## Sc<sub>3</sub>SnO in No. 221, neutral O-site vacancy (V<sub>O</sub>), 35-atom supercell
r2SCAN results
average outward displacement of the defect's nearest neighbors: -0.002 angstrom
displacement d<sub>max</sub> of the most displaced host atom: 0.032 angstrom

## Ca<sub>2</sub>ScPt<sub>4</sub>Si<sub>3</sub> in No. 21, neutral Si-site vacancy (V<sub>Si</sub>) (8-fold site), 30-atom supercell
PBEsol results
average outward displacement of the defect's nearest neighbors: 0.090 angstrom
displacement d<sub>max</sub> of the most displaced host atom: 0.273 angstrom

## Y2Sc5InN8 in R3m, neutral Y vacancy (site 2 of 2), 48-atom cell
r2SCAN results
average outward displacement of the defect's nearest neighbors: 0.165 angstrom
displacement d<sub>max</sub> of the most displaced host atom: 0.173 angstrom

## Pd<sub>8</sub>AgZn<sub>2</sub> in No. 12, neutral Pd-site vacancy (V<sub>Pd</sub>) (site 2 of 4), 33-atom supercell
r2SCAN results
average outward displacement of the defect's nearest neighbors: -0.053 angstrom
displacement d<sub>max</sub> of the most displaced host atom: 0.153 angstrom